Computed values

## hexagonal YHI2 (P63/mmc, No. 194)
r²SCAN+rVV10 results
net spin moment: 0.00 Bohr magnetons per atom

## rhombohedral AlMo2Nb2 (R-3m, No. 166)
r²SCAN results
net spin moment: 0.00 Bohr magnetons per atom

## rhombohedral Hf23N24 (R-3m, No. 166)
r²SCAN+rVV10 results
net spin moment: 0.00 Bohr magnetons per atom

## tetragonal Li5Cs2SbTe2 (I4/mmm, No. 139)
HSE06+D3 results
net spin moment: 0.00 Bohr magnetons per atom

## LaPt4Hg (P63mc)
r²SCAN results
net spin moment: 0.00 Bohr magnetons per atom

## trigonal Si16O31 (P312, No. 149)
r²SCAN+rVV10 results
net spin moment: 0.00 Bohr magnetons per atom

## tetragonal Ru2BaB2 (I4/mmm, No. 139)
r²SCAN results
net spin moment: 0.00 Bohr magnetons per atom

## NaTcO3 (Pn-3)
r²SCAN results
net spin moment: 0.00 Bohr magnetons per atom

## MgB7 (Imma)
r²SCAN results
net spin moment: 0.00 Bohr magnetons per atom

## Zr3Ru2Pb2 (I4/mmm)
r²SCAN results
remark: the magnetic order is undecided
net spin moment: 0.13 Bohr magnetons per atom

## monoclinic AlCa3Li4PN6 (P2/m, No. 10)
r²SCAN results
net spin moment: 0.00 Bohr magnetons per atom

## cubic ZnAu2Cu (Fm-3m, No. 225)
r²SCAN results
net spin moment: 0.00 Bohr magnetons per atom

## orthorhombic Sn3NiCo (Pnma, No. 62)
r²SCAN results
net spin moment: 0.00 Bohr magnetons per atom

## triclinic Ag31N16S8O16I (P1, No. 1)
r²SCANh results
net spin moment: 0.00 Bohr magnetons per atom

## Ba3Si4Se (R3c)
r²SCAN results
net spin moment: 0.00 Bohr magnetons per atom

## cubic Hf3As3Te (I-43m, No. 217)
r²SCAN results
net spin moment: 0.00 Bohr magnetons per atom

## hexagonal AlBaSi (P-6m2, No. 187)
r²SCAN results
net spin moment: 0.00 Bohr magnetons per atom

## cubic Ca3NF3 (Pm-3m, No. 221)
r²SCAN+rVV10 results
net spin moment: 0.00 Bohr magnetons per atom

## triclinic Ge2Ir4O3 (P-1, No. 2)
r²SCAN results
remark: the magnetic order is undecided
net spin moment: 0.00 Bohr magnetons per atom

## hexagonal Pd2RuZr3Er3 (P-62m, No. 189)
r²SCAN results
remark: 4f moments left out
net spin moment: 0.00 Bohr magnetons per atom

## tetragonal Zn8Ge3SiO16 (P-4, No. 81)
r²SCAN results
net spin moment: 0.00 Bohr magnetons per atom

## Hf10Ta2Be4HgSi8Te4 (C2/m)
r²SCAN results
net spin moment: 0.00 Bohr magnetons per atom

## HgTiTeO6 (P312)
r²SCAN results
net spin moment: 0.00 Bohr magnetons per atom

## tetragonal BeSiN2 (P41212, No. 92)
HSE results
net spin moment: 0.00 Bohr magnetons per atom